According to SCAN+rVV10, monoclinic BaBiO3 (C2/m) has a theoretical minimum direct energy gap of 1.432 eV.

At the r2SCAN+D3(BJ) level, C24Cl16N2 (P21/c) shows a ρ of 1.982 g cm⁻³, a mean NN distance of 1.505 Å, a unit cell dimension a of 17.82 Å, a b of 7.459 Å, a cell parameter along the c axis of 11.17 Å and a lattice parameter β (conventional cell) of 94.42 deg.